Relaxed structures from a DFT study of the reaction O-SiH2(NHtBu)* + NH3 → O-SiH(NH2)(NHtBu)* + H2 (co-reactant's ligand exchange; following O-H* + SiH2(NHtBu)2 → O-SiH2(NHtBu)* + tBuNH2; the grafted Si is bonded to one O of the surface) on α-cristobalite SiO2(101) with 4.9 single silanols per nm²

They can include metastable forms, forms that only their symmetry keeps from distorting, and reference structures, such as a clean host or a free molecule. Many lattices were held, and may come from another functional. Learned potentials proposed many of the starting structures, and made any amorphous part.

A slab (4 C, 30 H, 2 N, 64 O and 33 Si atoms), relaxed in r2SCAN+rVV10 with the first 40 atoms held:
133
Lattice="12.8567 0 0 -2.0524 12.6918 0 0 0 27.5" pbc="T T F"
H 7.08 2.814 6
H 3.353 5.987 6
H -0.375 9.16 6
H 8.755 12.333 6
H 1.73 0.184 6.474
H 10.859 3.357 6.474
H 7.132 6.53 6.474
H 3.405 9.703 6.474
O 5.86 1.102 7.332
O 2.133 4.275 7.332
O 11.262 7.448 7.332
O 7.535 10.621 7.332
Si 6.589 2.542 7.355
Si 2.862 5.715 7.355
Si -0.866 8.888 7.355
Si 8.264 12.061 7.355
Si 2.254 0.294 7.843
O 9.266 0.518 7.774
Si 11.383 3.467 7.843
O 5.539 3.691 7.774
Si 7.656 6.64 7.843
O 1.812 6.864 7.774
Si 3.929 9.813 7.843
O 10.942 10.037 7.774
O 0 2.816 7.898
O 9.129 5.989 7.898
O 5.402 9.162 7.898
O 1.675 12.335 7.898
Si 5.232 0.017 8.345
O 2.383 1.84 8.29
Si 1.505 3.19 8.345
O 11.512 5.013 8.29
Si 10.634 6.363 8.345
O 7.785 8.186 8.29
Si 6.907 9.536 8.345
O 4.058 11.358 8.29
O 7.806 2.577 8.414
O 4.078 5.75 8.414
O 0.351 8.923 8.414
O 9.48 12.096 8.414
Si 9.108 1.722 8.847
Si 1.652 8.068 8.848
O 10.41 2.677 8.867
Si 5.375 4.891 8.853
O 6.68 5.846 8.867
O 2.957 9.021 8.867
Si 10.776 11.236 8.851
O -0.775 12.19 8.868
O 5.29 0.642 9.832
O 1.51 3.829 9.83
O 10.685 6.997 9.825
O 6.916 10.164 9.835
O 8.933 1.146 10.345
O 5.158 4.307 10.344
O 1.463 7.494 10.345
O 10.538 10.649 10.336
O 9.197 5.343 11.219
O 1.769 11.664 11.22
Si 4.624 0.375 11.274
O 0.138 2.141 11.289
Si 0.893 3.578 11.299
Si 10.021 6.737 11.267
O 5.537 8.495 11.317
Si 6.308 9.921 11.309
O 3.608 1.585 11.6
O 9.008 7.95 11.598
O -0.135 4.761 11.684
O 5.298 11.125 11.685
Si 11.088 10.818 11.849
Si 9.438 1.371 11.864
Si 5.683 4.48 11.867
Si 1.966 7.701 11.868
O 7.161 3.853 12.027
O -0.296 10.179 11.968
O 10.897 0.726 12.11
O 3.432 7.06 12.083
O -1.632 12.381 12.24
O 9.569 2.933 12.256
Si 8.685 4.289 12.34
O 5.809 6.042 12.267
O 2.099 9.26 12.273
Si 1.216 10.619 12.337
O 5.773 0.379 12.418
Si 12.45 1.067 12.374
O 2.088 3.594 12.389
O 11.169 6.729 12.402
Si 4.971 7.416 12.389
O 7.496 9.947 12.404
O 8.379 0.63 12.83
Si 3.384 2.701 12.753
O 4.668 3.684 12.849
Si -0.336 5.925 12.804
O 0.923 6.933 12.827
Si 8.797 9.056 12.761
Si 5.087 12.287 12.791
O 10.081 10.039 12.851
O 8.873 4.975 13.8
O 1.337 11.314 13.792
O -0.236 1.679 13.879
O 5.092 8.027 13.898
H 3.32 1.038 14.244
H 0.675 1.839 14.169
O 3.033 1.958 14.161
H 5.991 8.184 14.22
O 8.461 8.314 14.172
O -0.462 5.334 14.304
H 8.767 7.401 14.261
O 4.971 11.645 14.261
H 9.452 4.464 14.422
H 1.955 10.829 14.429
H 11.6 4.822 14.514
H 3.599 9.405 14.796
H 11.186 2.735 14.897
H 1.856 7.719 15.197
H 0.655 9.017 15.308
N 10.475 3.297 15.371
N 3.135 10.077 15.413
H 9.681 2.677 15.513
Si 4.153 11.461 15.656
C 1.389 8.438 15.876
H 3.31 12.649 15.925
H 10.835 3.511 16.296
C 2.439 9.348 16.509
H 3.934 7.785 16.635
H 0.859 7.87 16.645
H 5.146 11.314 16.748
H 1.077 11.003 16.854
C 3.441 8.502 17.297
C 1.769 10.373 17.419
H 4.21 9.129 17.759
H 2.507 11.019 17.909
H 2.935 7.943 18.09
H 1.207 9.864 18.206

A slab (4 C, 27 H, 1 N, 64 O and 33 Si atoms), relaxed in r2SCAN+rVV10 with the first 40 atoms held:
129
Lattice="12.8567 0 0 -2.0524 12.6918 0 0 0 27.5" pbc="T T F"
H 7.08 2.814 6
H 3.353 5.987 6
H -0.375 9.16 6
H 8.755 12.333 6
H 1.73 0.184 6.474
H 10.859 3.357 6.474
H 7.132 6.53 6.474
H 3.405 9.703 6.474
O 5.86 1.102 7.332
O 2.133 4.275 7.332
O 11.262 7.448 7.332
O 7.535 10.621 7.332
Si 6.589 2.542 7.355
Si 2.862 5.715 7.355
Si -0.866 8.888 7.355
Si 8.264 12.061 7.355
Si 2.254 0.294 7.843
O 9.266 0.518 7.774
Si 11.383 3.467 7.843
O 5.539 3.691 7.774
Si 7.656 6.64 7.843
O 1.812 6.864 7.774
Si 3.929 9.813 7.843
O 10.942 10.037 7.774
O 0 2.816 7.898
O 9.129 5.989 7.898
O 5.402 9.162 7.898
O 1.675 12.335 7.898
Si 5.232 0.017 8.345
O 2.383 1.84 8.29
Si 1.505 3.19 8.345
O 11.512 5.013 8.29
Si 10.634 6.363 8.345
O 7.785 8.186 8.29
Si 6.907 9.536 8.345
O 4.058 11.358 8.29
O 7.806 2.577 8.414
O 4.078 5.75 8.414
O 0.351 8.923 8.414
O 9.48 12.096 8.414
Si 9.107 1.72 8.851
O 10.408 2.677 8.865
Si 5.374 4.887 8.851
O 6.677 5.846 8.869
Si 1.651 8.07 8.86
O 2.959 9.018 8.866
Si 10.779 11.24 8.85
O -0.772 12.192 8.867
O 5.292 0.643 9.827
O 1.54 3.853 9.811
O 10.643 6.996 9.831
O 6.907 10.155 9.838
O 8.931 1.138 10.348
O 5.157 4.259 10.325
O 10.566 10.677 10.347
O 1.452 7.559 10.384
O 0.095 2.166 11.198
Si 0.87 3.588 11.246
O 1.829 11.626 11.239
Si 4.624 0.373 11.264
O 9.166 5.375 11.277
Si 9.985 6.774 11.288
O 5.475 8.526 11.338
Si 6.286 9.93 11.309
O 3.565 1.559 11.557
O -0.15 4.786 11.593
O 8.998 8.003 11.633
O 5.278 11.149 11.662
Si 9.429 1.383 11.87
Si 5.654 4.447 11.855
Si 1.931 7.713 11.926
Si 11.092 10.887 11.864
O -0.293 10.251 12.031
O 10.894 0.756 12.123
O 7.131 3.835 12.063
O 3.402 7.081 12.119
O 9.555 2.952 12.218
O 5.766 6.017 12.196
O -1.623 12.454 12.245
Si 12.442 1.135 12.349
O 5.77 0.428 12.408
O 2.042 3.591 12.362
Si 8.651 4.286 12.367
O 11.159 6.757 12.4
Si 4.963 7.396 12.387
O 2.05 9.258 12.425
O 7.463 9.959 12.411
Si 1.225 10.653 12.395
Si 3.333 2.68 12.704
O 8.373 0.63 12.838
O 4.621 3.653 12.825
Si -0.38 5.892 12.757
Si 8.802 9.126 12.794
Si 5.07 12.307 12.774
O 0.885 6.898 12.853
O 10.066 10.131 12.851
O -0.187 1.847 13.802
O 1.298 11.483 13.792
O 8.743 4.898 13.866
O 5.317 7.833 13.911
H 3.13 0.939 14.058
H 0.731 1.837 14.119
O 2.952 1.893 14.086
H -0.479 4.203 14.219
O -0.678 5.147 14.172
H 9.617 5.143 14.194
O 4.871 11.627 14.219
O 8.659 8.47 14.265
H 4.962 8.648 14.281
H 7.886 7.912 14.407
H 1.924 11.314 14.537
H 4.986 1.164 15.334
H 4.696 9.585 15.696
Si 4.567 11.062 15.703
H 2.661 0.042 15.95
N 2.922 11.328 16.171
C 5.217 1.06 16.396
H 6.306 1.031 16.511
H 2.492 10.485 16.545
H 5.554 11.649 16.63
H 4.859 1.957 16.904
C 2.512 12.509 16.995
C 0.989 12.611 16.964
H 0.537 11.706 17.383
H 2.708 0.77 17.562
C 2.972 12.325 18.444
H 4.059 12.235 18.504
H 2.526 11.426 18.881
H 4.721 0.49 19.052

A slab (4 C, 28 H, 2 N, 64 O and 33 Si atoms), relaxed in r2SCAN+rVV10 with the first 40 atoms held:
131
Lattice="12.8567 0 0 -2.0524 12.6918 0 0 0 27.5" pbc="T T F"
H 7.08 2.814 6
H 3.353 5.987 6
H -0.375 9.16 6
H 8.755 12.333 6
H 1.73 0.184 6.474
H 10.859 3.357 6.474
H 7.132 6.53 6.474
H 3.405 9.703 6.474
O 5.86 1.102 7.332
O 2.133 4.275 7.332
O 11.262 7.448 7.332
O 7.535 10.621 7.332
Si 6.589 2.542 7.355
Si 2.862 5.715 7.355
Si -0.866 8.888 7.355
Si 8.264 12.061 7.355
Si 2.254 0.295 7.843
O 9.267 0.518 7.773
Si 11.383 3.467 7.843
O 5.539 3.691 7.773
Si 7.656 6.64 7.843
O 1.812 6.864 7.773
Si 3.929 9.813 7.843
O 10.941 10.037 7.773
O 0 2.816 7.898
O 9.129 5.989 7.898
O 5.402 9.162 7.898
O 1.675 12.335 7.898
Si 5.232 0.017 8.345
O 2.383 1.84 8.29
Si 1.505 3.19 8.345
O 11.512 5.013 8.29
Si 10.634 6.363 8.345
O 7.785 8.186 8.29
Si 6.907 9.536 8.345
O 4.058 11.358 8.29
O 7.806 2.577 8.414
O 4.078 5.75 8.414
O 0.351 8.923 8.414
O 9.481 12.096 8.414
Si 9.108 1.722 8.849
Si 10.78 11.239 8.849
O 10.409 2.678 8.864
Si 5.376 4.89 8.856
O 6.679 5.848 8.866
Si 1.645 8.066 8.85
O 2.957 9.011 8.869
O -0.772 12.192 8.867
O 5.287 0.645 9.827
O 1.555 3.837 9.82
O 10.675 7.01 9.821
O 6.9 10.126 9.856
O 5.187 4.299 10.35
O 1.374 7.511 10.341
O 10.563 10.67 10.345
O 8.943 1.153 10.351
O 0.149 2.11 11.197
O 9.211 5.336 11.204
O 1.86 11.595 11.224
Si 4.644 0.346 11.272
Si 0.907 3.54 11.261
Si 10.019 6.739 11.263
Si 6.318 9.903 11.347
O 5.535 8.491 11.423
O 3.58 1.517 11.604
O -0.139 4.715 11.619
O 9.01 7.943 11.628
O 5.318 11.118 11.724
Si 9.456 1.383 11.87
Si 5.673 4.472 11.887
O 3.393 6.975 11.909
Si 1.928 7.64 11.854
Si -1.735 10.848 11.854
O -0.263 10.211 11.984
O 10.921 0.75 12.11
O 7.163 3.882 12.095
O 9.58 2.949 12.247
Si 8.697 4.299 12.345
O 5.762 6.026 12.308
O 2.076 9.181 12.336
O -1.608 12.406 12.268
O 5.805 0.407 12.398
Si 12.474 1.097 12.352
O 2.069 3.545 12.387
O 11.182 6.719 12.386
Si 4.878 7.379 12.409
O 7.525 9.944 12.429
Si 1.263 10.589 12.357
Si 3.372 2.65 12.745
O 8.407 0.632 12.837
O 4.655 3.632 12.83
Si -0.363 5.847 12.754
O 0.917 6.834 12.835
Si 8.844 9.069 12.781
O 10.111 10.068 12.846
Si 5.103 12.307 12.802
O -0.157 1.809 13.806
O 8.884 5.008 13.806
O 1.404 11.323 13.794
O 4.749 7.89 13.928
H 0.754 1.772 14.139
H 3.303 0.986 14.227
O 3.021 1.91 14.156
H 9.787 4.994 14.157
O -0.701 5.131 14.179
O 8.647 8.376 14.237
H -0.413 4.214 14.277
H 8.59 7.412 14.253
O 4.932 11.723 14.286
H 5.386 8.474 14.421
H 2.052 10.892 14.438
H 3.287 9.231 14.711
H 0.628 9.056 15.26
H 6.877 9.98 15.268
H 1.749 7.686 15.366
N 3.148 9.978 15.398
N 5.967 9.665 15.586
Si 4.66 10.806 15.587
C 1.288 8.501 15.933
H 6.094 9.076 16.401
C 2.352 9.417 16.533
H 1.032 11.133 16.621
H 0.676 8.058 16.723
H 4.594 11.661 16.787
H 3.765 7.816 16.916
C 1.686 10.564 17.287
C 3.252 8.608 17.471
H 2.425 11.247 17.714
H 4.001 9.251 17.947
H 1.08 10.171 18.107
H 2.668 8.14 18.269

A slab (4 C, 28 H, 2 N, 64 O and 33 Si atoms), relaxed in r2SCAN+rVV10 with the first 40 atoms held:
131
Lattice="12.8567 0 0 -2.0524 12.6918 0 0 0 27.5" pbc="T T F"
H 7.08 2.814 6
H 3.353 5.987 6
H -0.375 9.16 6
H 8.755 12.333 6
H 1.73 0.184 6.474
H 10.859 3.357 6.474
H 7.132 6.53 6.474
H 3.405 9.703 6.474
O 5.86 1.102 7.332
O 2.133 4.275 7.332
O 11.262 7.448 7.332
O 7.535 10.621 7.332
Si 6.589 2.542 7.355
Si 2.862 5.715 7.355
Si -0.866 8.888 7.355
Si 8.264 12.061 7.355
Si 2.254 0.295 7.843
O 9.267 0.518 7.773
Si 11.383 3.467 7.843
O 5.539 3.691 7.773
Si 7.656 6.64 7.843
O 1.812 6.864 7.773
Si 3.929 9.813 7.843
O 10.941 10.037 7.773
O 0 2.816 7.898
O 9.129 5.989 7.898
O 5.402 9.162 7.898
O 1.675 12.335 7.898
Si 5.232 0.017 8.345
O 2.383 1.84 8.29
Si 1.505 3.19 8.345
O 11.512 5.013 8.29
Si 10.634 6.363 8.345
O 7.785 8.186 8.29
Si 6.907 9.536 8.345
O 4.058 11.358 8.29
O 7.806 2.577 8.414
O 4.078 5.75 8.414
O 0.351 8.923 8.414
O 9.481 12.096 8.414
Si 9.109 1.721 8.85
Si 5.38 4.893 8.848
Si 1.651 8.063 8.85
O 10.409 2.678 8.864
O 6.679 5.852 8.864
O 2.952 9.021 8.867
Si 10.775 11.237 8.851
O -0.773 12.187 8.868
O 5.236 0.62 9.841
O 1.551 3.822 9.83
O 10.686 7.022 9.814
O 6.891 10.185 9.829
O 5.209 4.302 10.34
O 1.466 7.449 10.333
O 10.519 10.666 10.339
O 8.941 1.154 10.353
O 0.162 2.111 11.242
O 9.219 5.347 11.185
Si 10.011 6.758 11.247
Si 4.604 0.424 11.313
Si 0.906 3.55 11.279
O 5.445 8.574 11.298
Si 6.266 9.973 11.302
O 1.748 11.714 11.382
O 3.616 1.665 11.622
O -0.147 4.732 11.613
O 8.987 7.954 11.587
O 5.29 11.193 11.707
Si 9.457 1.394 11.87
Si 5.713 4.546 11.859
Si 1.949 7.657 11.863
O -0.322 10.164 11.946
Si 11.068 10.818 11.855
O 10.917 0.753 12.109
O 7.181 3.923 12.112
O 3.421 7.039 12.115
O 9.595 2.963 12.229
O 5.845 6.123 12.185
O 2.073 9.224 12.219
Si 8.725 4.317 12.339
O -1.637 12.372 12.277
O 5.795 0.489 12.404
Si 12.472 1.079 12.373
O 2.049 3.594 12.426
O 11.167 6.746 12.38
Si 4.957 7.458 12.368
O 7.464 9.953 12.388
Si 1.181 10.568 12.385
Si -0.373 5.876 12.738
Si 8.761 9.063 12.747
O 8.402 0.668 12.847
Si 3.408 2.783 12.781
O 4.66 3.807 12.834
O 0.901 6.87 12.817
O 10.051 10.036 12.846
Si 5.079 12.366 12.809
O -0.165 1.762 13.84
O 8.946 5.028 13.794
O 5.129 8.042 13.883
O 1.245 11.048 13.923
H 9.852 4.987 14.135
H 0.728 1.684 14.203
O 3.154 2.103 14.23
O -0.721 5.174 14.17
H 8.693 7.4 14.241
H 6.042 8.191 14.173
O 8.4 8.316 14.15
H -0.364 4.289 14.314
O 4.889 11.758 14.283
H 1.951 10.576 14.468
H 3.873 1.555 14.601
H 3.845 9.476 14.807
H 2.55 7.493 15.16
H 1.083 8.479 15.299
N 3.277 10.047 15.437
H 1.803 12.472 15.513
Si 3.978 11.622 15.627
N 4.784 0.12 15.744
C 1.928 8.065 15.855
C 2.745 9.174 16.518
H 4.76 0.655 16.602
H 1.539 7.372 16.607
H 4.548 7.979 16.637
H 4.868 11.815 16.792
H 1.027 10.451 16.891
C 3.904 8.558 17.305
C 1.854 9.995 17.444
H 4.51 9.335 17.782
H 2.418 10.787 17.946
H 3.532 7.888 18.085
H 1.431 9.35 18.217

A slab (4 C, 28 H, 2 N, 64 O and 33 Si atoms), relaxed in r2SCAN+rVV10 with the first 40 atoms held:
131
Lattice="12.8567 0 0 -2.0524 12.6918 0 0 0 27.5" pbc="T T F"
H 7.08 2.814 6
H 3.353 5.987 6
H -0.375 9.16 6
H 8.755 12.333 6
H 1.73 0.184 6.474
H 10.859 3.357 6.474
H 7.132 6.53 6.474
H 3.405 9.703 6.474
O 5.86 1.102 7.332
O 2.133 4.275 7.332
O 11.262 7.448 7.332
O 7.535 10.621 7.332
Si 6.589 2.542 7.355
Si 2.862 5.715 7.355
Si -0.866 8.888 7.355
Si 8.264 12.061 7.355
Si 2.254 0.295 7.843
O 9.267 0.518 7.773
Si 11.383 3.467 7.843
O 5.539 3.691 7.773
Si 7.656 6.64 7.843
O 1.812 6.864 7.773
Si 3.929 9.813 7.843
O 10.941 10.037 7.773
O 0 2.816 7.898
O 9.129 5.989 7.898
O 5.402 9.162 7.898
O 1.675 12.335 7.898
Si 5.232 0.017 8.345
O 2.383 1.84 8.29
Si 1.505 3.19 8.345
O 11.512 5.013 8.29
Si 10.634 6.363 8.345
O 7.785 8.186 8.29
Si 6.907 9.536 8.345
O 4.058 11.358 8.29
O 7.806 2.577 8.414
O 4.078 5.75 8.414
O 0.351 8.923 8.414
O 9.481 12.096 8.414
Si 9.107 1.722 8.847
O 10.409 2.677 8.863
Si 5.377 4.89 8.856
O 6.68 5.847 8.866
Si 1.65 8.068 8.856
O 2.958 9.016 8.867
Si 10.776 11.238 8.852
O -0.773 12.188 8.867
O 5.297 0.636 9.83
O 1.544 3.821 9.831
O 10.669 7.007 9.821
O 6.906 10.151 9.838
O 8.923 1.15 10.343
O 10.526 10.678 10.346
O 5.179 4.311 10.355
O 1.435 7.525 10.365
O 0.105 2.12 11.219
O 9.17 5.349 11.197
O 1.777 11.631 11.202
Si 4.616 0.354 11.26
Si 0.887 3.539 11.272
Si 9.984 6.749 11.252
O 5.485 8.51 11.329
Si 6.272 9.93 11.304
O 3.576 1.559 11.548
O -0.137 4.738 11.621
O 8.979 7.96 11.597
O 5.278 11.153 11.648
Si 9.41 1.387 11.867
Si 5.646 4.497 11.897
Si 1.902 7.705 11.906
Si 11.052 10.847 11.868
O -0.331 10.214 11.989
O 10.871 0.75 12.115
O 7.132 3.91 12.129
O 3.372 7.077 12.114
O 9.544 2.956 12.232
Si 8.676 4.312 12.348
O 5.733 6.059 12.298
O -1.669 12.405 12.29
O 5.744 0.381 12.42
Si 12.42 1.102 12.365
O 2.04 3.521 12.41
O 11.137 6.721 12.387
Si 4.911 7.445 12.414
O 2.016 9.254 12.362
O 7.457 9.951 12.405
Si 1.182 10.646 12.356
Si 3.366 2.643 12.732
O 8.344 0.65 12.821
O 4.618 3.665 12.837
Si -0.394 5.87 12.751
O 0.86 6.885 12.839
Si 8.76 9.067 12.762
Si 5.066 12.29 12.786
O 10.04 10.054 12.851
O -0.228 1.816 13.821
O 8.901 5.016 13.805
O 1.29 11.43 13.771
O 5.023 8.069 13.915
H 3.135 0.847 14.015
O 3.1 1.816 14.119
H 9.807 4.976 14.145
H 0.661 1.745 14.195
O -0.736 5.148 14.174
H 5.912 8.28 14.23
O 8.431 8.328 14.174
O 4.956 11.597 14.228
H -0.428 4.239 14.283
H 8.687 7.4 14.254
H 1.921 11.002 14.459
H 3.47 9.628 14.804
H 1.933 7.884 15.189
H 0.645 9.101 15.249
N 3.05 10.304 15.447
H 4.721 0.781 15.529
Si 4.189 11.604 15.676
C 1.39 8.569 15.847
N 5.451 0.353 16.081
C 2.352 9.543 16.526
H 5.942 1.047 16.624
H 0.864 7.968 16.593
H 3.947 8.087 16.712
H 5.208 11.386 16.722
H 0.866 11.097 16.817
C 3.368 8.756 17.356
C 1.576 10.513 17.409
H 4.062 9.425 17.871
H 2.241 11.213 17.923
H 2.859 8.149 18.109
H 1.017 9.955 18.164

A slab (4 C, 28 H, 2 N, 64 O and 33 Si atoms), relaxed in r2SCAN+rVV10 with the first 40 atoms held:
131
Lattice="12.8567 0 0 -2.0524 12.6918 0 0 0 27.5" pbc="T T F"
H 7.08 2.814 6
H 3.353 5.987 6
H -0.375 9.16 6
H 8.755 12.333 6
H 1.73 0.184 6.474
H 10.859 3.357 6.474
H 7.132 6.53 6.474
H 3.405 9.703 6.474
O 5.86 1.102 7.332
O 2.133 4.275 7.332
O 11.262 7.448 7.332
O 7.535 10.621 7.332
Si 6.589 2.542 7.355
Si 2.862 5.715 7.355
Si -0.866 8.888 7.355
Si 8.264 12.061 7.355
Si 2.254 0.294 7.843
O 9.266 0.518 7.774
Si 11.383 3.467 7.843
O 5.539 3.691 7.774
Si 7.656 6.64 7.843
O 1.812 6.864 7.774
Si 3.929 9.813 7.843
O 10.942 10.037 7.774
O 0 2.816 7.898
O 9.129 5.989 7.898
O 5.402 9.162 7.898
O 1.675 12.335 7.898
Si 5.232 0.017 8.345
O 2.383 1.84 8.29
Si 1.505 3.19 8.345
O 11.512 5.013 8.29
Si 10.634 6.363 8.345
O 7.785 8.186 8.29
Si 6.907 9.536 8.345
O 4.058 11.358 8.29
O 7.806 2.577 8.414
O 4.078 5.75 8.414
O 0.351 8.923 8.414
O 9.48 12.096 8.414
Si 9.108 1.722 8.85
Si 10.78 11.239 8.85
O 10.41 2.678 8.865
Si 5.377 4.89 8.857
O 6.679 5.848 8.867
Si 1.644 8.066 8.851
O 2.957 9.011 8.87
O -0.772 12.192 8.867
O 5.288 0.646 9.827
O 1.554 3.836 9.821
O 10.673 7.012 9.82
O 6.902 10.126 9.855
O 1.371 7.511 10.341
O 10.564 10.668 10.344
O 8.944 1.151 10.352
O 5.188 4.302 10.352
O 0.141 2.118 11.204
O 9.213 5.339 11.208
O 1.852 11.601 11.222
Si 4.643 0.349 11.272
Si 0.906 3.545 11.263
Si 10.017 6.744 11.263
Si 6.317 9.905 11.346
O 5.532 8.494 11.421
O 3.582 1.524 11.603
O -0.135 4.725 11.621
O 9.007 7.947 11.63
O 5.317 11.122 11.716
Si 9.454 1.382 11.872
Si 5.673 4.478 11.889
O 3.392 6.975 11.907
Si 1.927 7.643 11.853
Si -1.736 10.85 11.854
O -0.265 10.212 11.989
O 10.918 0.749 12.116
O 7.163 3.888 12.1
O 9.578 2.949 12.246
Si 8.699 4.301 12.348
O 5.761 6.032 12.31
O 2.078 9.186 12.329
O -1.607 12.409 12.261
O 5.801 0.405 12.4
Si 12.472 1.098 12.356
O 2.068 3.547 12.389
O 11.183 6.729 12.384
Si 4.875 7.383 12.408
O 7.521 9.947 12.43
Si 1.263 10.591 12.356
Si 3.373 2.654 12.745
O 8.403 0.632 12.837
O 4.654 3.639 12.831
Si -0.364 5.858 12.755
O 0.917 6.844 12.84
Si 8.841 9.074 12.783
O 10.108 10.074 12.845
Si 5.1 12.306 12.8
O -0.156 1.8 13.814
O 8.89 5.007 13.809
O 1.41 11.321 13.794
O 4.741 7.898 13.926
H 0.756 1.766 14.141
H 3.311 0.99 14.227
O 3.026 1.913 14.157
H 9.796 5.001 14.152
O -0.711 5.145 14.18
O 8.647 8.383 14.24
H -0.402 4.238 14.295
H 8.588 7.42 14.258
O 4.932 11.712 14.281
H 5.377 8.478 14.422
H 2.057 10.888 14.435
H 3.273 9.204 14.78
H 0.616 9.092 15.297
H 6.874 9.963 15.306
N 3.143 9.984 15.431
H 1.706 7.711 15.519
N 5.954 9.659 15.604
Si 4.657 10.811 15.592
C 1.25 8.57 16.02
H 6.054 9.063 16.416
H 1.019 11.236 16.546
C 2.319 9.505 16.584
H 0.611 8.193 16.823
H 4.6 11.687 16.778
H 3.687 7.899 17.095
C 1.658 10.706 17.256
C 3.189 8.741 17.586
H 2.402 11.407 17.644
H 3.95 9.397 18.024
H 1.039 10.374 18.093
H 2.584 8.346 18.407

A slab (4 C, 28 H, 2 N, 64 O and 33 Si atoms), relaxed in r2SCAN+rVV10 with the first 40 atoms held:
131
Lattice="12.8567 0 0 -2.0524 12.6918 0 0 0 27.5" pbc="T T F"
H 7.08 2.814 6
H 3.353 5.987 6
H -0.375 9.16 6
H 8.755 12.333 6
H 1.73 0.184 6.474
H 10.859 3.357 6.474
H 7.132 6.53 6.474
H 3.405 9.703 6.474
O 5.86 1.102 7.332
O 2.133 4.275 7.332
O 11.262 7.448 7.332
O 7.535 10.621 7.332
Si 6.589 2.542 7.355
Si 2.862 5.715 7.355
Si -0.866 8.888 7.355
Si 8.264 12.061 7.355
Si 2.254 0.294 7.843
O 9.266 0.518 7.774
Si 11.383 3.467 7.843
O 5.539 3.691 7.774
Si 7.656 6.64 7.843
O 1.812 6.864 7.774
Si 3.929 9.813 7.843
O 10.942 10.037 7.774
O 0 2.816 7.898
O 9.129 5.989 7.898
O 5.402 9.162 7.898
O 1.675 12.335 7.898
Si 5.232 0.017 8.345
O 2.383 1.84 8.29
Si 1.505 3.19 8.345
O 11.512 5.013 8.29
Si 10.634 6.363 8.345
O 7.785 8.186 8.29
Si 6.907 9.536 8.345
O 4.058 11.358 8.29
O 7.806 2.577 8.414
O 4.078 5.75 8.414
O 0.351 8.923 8.414
O 9.48 12.096 8.414
Si 9.108 1.722 8.85
Si 10.78 11.239 8.85
O 10.41 2.678 8.865
Si 5.376 4.89 8.857
O 6.679 5.848 8.867
Si 1.644 8.066 8.85
O 2.957 9.011 8.87
O -0.772 12.192 8.867
O 5.287 0.643 9.829
O 1.553 3.838 9.819
O 10.674 7.01 9.821
O 6.901 10.126 9.856
O 1.371 7.51 10.341
O 10.566 10.67 10.345
O 8.942 1.153 10.352
O 5.186 4.302 10.351
O 0.142 2.116 11.198
O 9.207 5.339 11.206
O 1.851 11.599 11.227
Si 4.641 0.348 11.274
Si 0.903 3.544 11.259
Si 10.016 6.742 11.263
Si 6.314 9.903 11.345
O 5.528 8.493 11.417
O 3.581 1.523 11.604
O -0.142 4.72 11.616
O 9.009 7.947 11.627
O 5.316 11.121 11.718
Si 9.452 1.384 11.873
Si 5.67 4.477 11.89
O 3.389 6.974 11.91
Si 1.925 7.641 11.853
Si -1.738 10.852 11.857
O -0.267 10.214 11.996
O 10.917 0.753 12.115
O 7.16 3.886 12.099
O 9.575 2.951 12.248
Si 8.694 4.302 12.347
O 5.759 6.031 12.31
O 2.074 9.183 12.333
O -1.611 12.411 12.266
O 5.8 0.405 12.401
Si 12.471 1.102 12.354
O 2.066 3.55 12.384
O 11.179 6.722 12.388
Si 4.874 7.382 12.407
O 7.518 9.941 12.431
Si 1.262 10.59 12.361
Si 3.368 2.656 12.744
O 8.402 0.633 12.837
O 4.651 3.637 12.831
Si -0.366 5.851 12.753
O 0.913 6.838 12.836
Si 8.84 9.072 12.782
O 10.104 10.076 12.845
Si 5.099 12.305 12.802
O -0.155 1.813 13.807
O 8.884 5.01 13.807
O 1.413 11.319 13.799
O 4.743 7.899 13.924
H 0.757 1.775 14.136
H 3.311 1.005 14.246
O 3.006 1.919 14.154
H 9.789 5.001 14.152
O -0.703 5.133 14.178
O 8.651 8.378 14.238
H -0.41 4.218 14.276
H 8.581 7.415 14.252
O 4.932 11.714 14.284
H 5.383 8.478 14.419
H 2.06 10.886 14.439
H 3.288 9.21 14.75
H 0.62 9.107 15.276
H 6.883 9.965 15.279
H 1.704 7.713 15.425
N 3.154 9.973 15.42
N 5.968 9.658 15.591
Si 4.665 10.803 15.591
C 1.258 8.552 15.969
H 6.083 9.065 16.403
C 2.338 9.455 16.561
H 1.069 11.21 16.602
H 0.626 8.142 16.761
H 4.606 11.667 16.784
H 3.709 7.828 16.994
C 1.694 10.632 17.288
C 3.211 8.646 17.524
H 2.447 11.297 17.718
H 3.974 9.282 17.989
H 1.062 10.268 18.102
H 2.61 8.214 18.329
